DFT results

Q: What does DFT-r2SCAN give for a neutral Al vacancy (site 3 of 3) in GaAlAs2 (P3m1) (36-atom cell)?
A: The mean outward shift of the defect site's first shell of neighbours is -0.178 Å and the largest shift of a host atom is 0.189 Å.

Task: estimate the DFT-HSE06 result for a neutral missing oxygen atom (2-fold site) in WK$_2$O$_3$S (C2/m, no. 12) (28 atoms/cell).
Answer: mean outward shift of the defect site's first shell of neighbours 0.301 Å and largest shift of a host atom 0.304 Å

Q: What does DFT-r2SCAN give for a neutral missing magnesium atom (14-fold site) in SnAg$_2$PdMg$_4$ (R$\bar{3}$m, no. 166) (32 atoms/cell)?
A: The mean outward shift of the defect site's first shell of neighbours is -0.201 Å and the largest shift of a host atom is 2.531 Å.

Q: What does DFT-r2SCAN give for a neutral Zr-on-Ni antisite (6-fold site) in LaZrNi8B2 (P6/mmm) (36-atom cell)?
A: The mean outward shift of the defect site's first shell of neighbours is 0.074 Å and the largest shift of a host atom is 0.256 Å.

Task: estimate the DFT-r2SCAN result for a neutral missing vanadium atom in VTaN (P3m1, no. 156) (27 atoms/cell).
Answer: mean outward shift of the defect site's first shell of neighbours 0.095 Å and largest shift of a host atom 0.098 Å

Q: What does r2SCAN+D3(BJ) give for a neutral missing hafnium atom (next to 1 S and 5 Se) in VHf$_3$S$_2$Se$_6$ (Cm, no. 8) (36 atoms/cell)?
A: The mean outward shift of the defect site's first shell of neighbours is 0.020 Å and the largest shift of a host atom is 0.189 Å.

Task: estimate the DFT-r2SCAN result for a neutral missing ruthenium atom in Ir$_3$Ru$_3$V$_2$ (P$\bar{6}$m2, no. 187) (24 atoms/cell).
Answer: mean outward shift of the defect site's first shell of neighbours 0.001 Å and largest shift of a host atom 0.166 Å

Q: What does DFT-r2SCAN give for a neutral missing iridium atom (site 2 of 2) in Ir$_6$MoV (P$\bar{6}$m2, no. 187) (24 atoms/cell)?
A: The mean outward shift of the defect site's first shell of neighbours is -0.026 Å and the largest shift of a host atom is 0.062 Å.

Task: estimate the DFT-r2SCAN result for a neutral missing tungsten atom (site 1 of 2) in hP16-WB$_3$ (48 atoms/cell).
Answer: mean outward shift of the defect site's first shell of neighbours -0.048 Å and largest shift of a host atom 0.065 Å

Task: estimate the DFT-r2SCAN result for a neutral missing nickel atom (site 2 of 4) in Ni$_9$TiSb$_2$ (P4/mmm, no. 123) (48 atoms/cell).
Answer: mean outward shift of the defect site's first shell of neighbours -0.014 Å and largest shift of a host atom 0.074 Å

Task: estimate the DFT-HSE06 result for a neutral potassium antisite on the cesium site in InK$_2$CsCl$_6$ (R3, no. 146) (40 atoms/cell).
Answer: mean outward shift of the defect site's first shell of neighbours -0.145 Å and largest shift of a host atom 0.201 Å

Q: What does r2SCAN+rVV10 give for a neutral Se-on-Te antisite in TaWSe3Te (Imm2) (24-atom cell)?
A: The mean outward shift of the defect site's first shell of neighbours is -0.044 Å and the largest shift of a host atom is 0.050 Å.

Task: estimate the DFT-r2SCAN result for a neutral missing magnesium atom (site 3 of 4) in CuMg$_7$O$_8$ (P4/mmm, no. 123) (32 atoms/cell).
Answer: mean outward shift of the defect site's first shell of neighbours 0.114 Å and largest shift of a host atom 0.236 Å

Task: estimate the DFT-r2SCAN result for a neutral Zn vacancy in Ni3Zn (I4/mmm) (32-atom cell).
Answer: mean outward shift of the defect site's first shell of neighbours -0.050 Å and largest shift of a host atom 0.060 Å

Q: What does DFT-r2SCAN give for a neutral Si vacancy (site 4 of 6) in GeSi6C6Sn (Cm) (42-atom cell)?
A: The mean outward shift of the defect site's first shell of neighbours is 0.299 Å and the largest shift of a host atom is 0.349 Å.

Task: estimate the DFT-r2SCAN result for a neutral missing lanthanum atom in Al$_2$Ga$_2$YLa (P$\bar{3}$m1, no. 164) (24 atoms/cell).
Answer: mean outward shift of the defect site's first shell of neighbours 0.042 Å and largest shift of a host atom 0.132 Å

Task: estimate the DFT-r2SCAN result for a neutral vanadium antisite on the hafnium site in VHf$_2$Ba$_3$O$_9$ (P$\bar{3}$m1, no. 164) (30 atoms/cell).
Answer: mean outward shift of the defect site's first shell of neighbours -0.084 Å and largest shift of a host atom 0.098 Å

Q: What does DFT-r2SCAN give for a neutral missing phosphorus atom (site 3 of 3) in Ga$_6$InP$_7$ (R3, no. 146) (28 atoms/cell)?
A: The mean outward shift of the defect site's first shell of neighbours is -0.212 Å and the largest shift of a host atom is 0.753 Å.

Q: What does r2SCAN+D3(BJ) give for a neutral missing molybdenum atom (next to 3 S and 3 Se) in VMoS$_3$Se (P3m1, no. 156) (36 atoms/cell)?
A: The mean outward shift of the defect site's first shell of neighbours is 0.008 Å and the largest shift of a host atom is 0.169 Å.

Task: estimate the DFT-r2SCAN result for a neutral tungsten antisite on the molybdenum site in ordered W$_{0.5}$Mo$_{0.5}$Si$_{0.5}$Ge$_{1.5}$ (Amm2, no. 38) (36 atoms/cell).
Answer: mean outward shift of the defect site's first shell of neighbours 0.002 Å and largest shift of a host atom 0.005 Å

Q: What does DFT-PBEsol give for a neutral missing iron atom in Pd$_3$Fe (I4/mmm, no. 139) (32 atoms/cell)?
A: The mean outward shift of the defect site's first shell of neighbours is -0.004 Å and the largest shift of a host atom is 0.009 Å.

Task: estimate the DFT-r2SCAN result for a neutral zinc antisite on the silicon site (5-fold site) in Zn$_4$CaSi$_3$ (P4/mmm, no. 123) (32 atoms/cell).
Answer: mean outward shift of the defect site's first shell of neighbours -0.039 Å and largest shift of a host atom 0.057 Å

Q: What does DFT-r2SCAN give for a neutral titanium antisite on the manganese site in MnTiO$_4$ (P2$_1$/c, no. 14) (36 atoms/cell)?
A: The mean outward shift of the defect site's first shell of neighbours is 0.046 Å and the largest shift of a host atom is 0.050 Å.

Task: estimate the DFT-r2SCAN result for a neutral palladium antisite on the germanium site (next to 4 Pd and 5 Pt) in Pt$_3$PdGe$_2$ (Pmc2$_1$, no. 26) (24 atoms/cell).
Answer: mean outward shift of the defect site's first shell of neighbours 0.115 Å and largest shift of a host atom 0.330 Å